DFT results

r²SCAN+rVV10 run on hexagonal ThCl₃ (P6₃/mmc, No. 194) finished: ρ = 4.32 g cm⁻³, formation energy with respect to competing phases = 205 meV per atom, cohesive energy = 4.79 eV per atom, density of states at the Fermi level = 0.23 per eV per atom